Simulation summary

Formula & Symmetry & Functional & Computed band gap on the k-point mesh, which may exceed the true gap (0 if below 0.1 eV) [eV] \\
\hline
Rb2Co2O3F2 & Cm & PBE+U & 1.32 \\